Simulation summary

MS2 run on Ta2ZrTiSi4 (space group Pm, no. 6) (remark: doubtful: it includes the strain energy of another functional's geometry) finished: ΔH_f = -0.53 eV/atom
OFR2 run on Ga5N2PAs2 (space group R3m, no. 160) (remark: doubtful: it includes the strain energy of another functional's geometry) finished: ΔH_f = -0.23 eV/atom
MACE-MPA-0 (machine-learned potential) run on Sr2HfTiO6 (space group P4mm, no. 99) finished: ΔH_f = -3.40 eV/atom
PBEsol+D3(BJ) run on AlTeS (space group P21/c, no. 14) (remark: doubtful: it includes the strain energy of another functional's geometry) finished: ΔH_f = -0.70 eV/atom
r²SCAN run on HfZrV6Ge4 (space group Amm2, no. 38) finished: ΔH_f = -0.50 eV/atom
PBEsol run on Na2PbSiSe4 (space group I-42m, no. 121) finished: ΔH_f = -0.71 eV/atom
r²SCAN run on AuAg (space group R-3m, no. 166) finished: ΔH_f = -0.06 eV/atom; vs expt.: Ag0.5Au0.5 (alloy, Fm-3m): formation enthalpy = -0.95 kcal/mol (solid solution)
r2SCAN+D3(BJ) run on silicon monophosphide (space group P63mc, no. 186) finished: ΔH_f = 0.06 eV/atom; vs expt.: SiP (Cmc21): formation enthalpy = -61.9 kJ/mol (298 K)